{"formula": "Rh2O3(II)-type In2O3", "xc": "HSE06@PBE", "theoretical band gap [eV]": 2.22, "measured": "In2O3 (cubic, Ia-3): band gap 2.8 eV (direct)"}